ordered W₀.₅Mo₀.₅S₂, nanosheet by HSE06@PBE -> electron affinity 3.74 eV
vanadium(IV) telluride, nanosheet, at the lattice parameters of MoTe₂ by GGA-PBE -> electron affinity 4.76 eV
stannic sulfide, nanosheet, under an in-plane biaxial strain of +0.75% by HSE06@PBE -> electron affinity 5.07 eV
SnP2S6, sheet, +4% biaxial strain in its plane by PBE+D3 -> electron affinity 5.32 eV
tin(II) oxide, nanosheet, under an in-plane biaxial strain of +4% by GGA-PBEsol -> electron affinity 2.81 eV
SbAsN2, sheet by GGA-PBE -> electron affinity 3.02 eV
BiTeI, sheet by GGA-PBEsol (remark: doubtful) -> electron affinity 4.07 eV
GeBi₂Te₄, nanosheet, under an in-plane biaxial strain of +1% by GGA-PBEsol (remark: doubtful) -> electron affinity 4.99 eV